1. Hg$_3$S$_2$Te (C2, #5): r²SCAN density 7.639 g/cm3, mean NN distance 2.449 Å, lattice parameter along the a axis 21.07 Å, unit-cell edge length b 4.485 Å, lattice constant c 7.869 Å, β angle of the conventional unit cell 111.9 deg
2. NaP$_2$RbZn$_2$ (P4mm, #99): r²SCAN density 3.653 g/cm3, mean NN distance 2.707 Å, lattice parameter along the a axis 4.097 Å, lattice constant c 8.156 Å, mean distance d$_{avg}$ of the 4 nearest atoms from the Zn site 2.499 Å